DFT results

rev-vdW-DF2 run on Ir(cyclo-CCH2CH2CHCHCH2CH2CH)* → Ir* + cyclo-CCH2CH2CHCHCH2CH2CH* on Ir(211) (remark: a much lower path may exist) finished: d(Ir–C) at the transition state for the bond being cleaved = 2.33 Å, magnitude of the TS imaginary frequency with the slab atoms held fixed = 38 cm^-1, Q_ads^TS (Bader, net) = -0.13 e, ZPE difference between transition state and initial state = -0.09 eV